TaLi2H5 [R-3m] | r2SCAN | magnetic moment per atom: 0.0 μB per atom
RhBa2H6 [Fm-3m] | r2SCAN | magnetic moment per atom: 0.0 μB per atom